Simulation summary

a-InGaZnO4 at a low density of 5.24 g/cm³, O atom (neighbours Ga at 1.86 Å (which has 3 O), Zn at 1.87 Å (4 O), In at 2.06 Å (6 O); 2.84 Å from the defect) at an O vacancy (charge 0; the missing O was bonded to 1 In, 1 Ga and 1 Zn; nearest metals Ga at 1.4 Å, Zn at 1.8 Å, In at 2.2 Å, Zn at 3.0 Å and In at 3.5 Å), 1 eV broadening, energy scale calibrated to ZnO's measured peak by r2SCAN with a full core hole (remark: such values missed their lab check; a learned potential made the glass) -> photon energy at which the O K-edge absorption cross section first reaches 0.25 Mb 531.95 eV, center of gravity of the O K-edge absorption from 528 to 548 eV 538.61 eV, O K-edge NEXAFS peak position (1st of 3) 534.1 eV, position of the 2nd of 3 oxygen K-edge absorption peaks 537.8 eV, O K-edge absorption peak energy (3rd of 3 peaks) 539.3 eV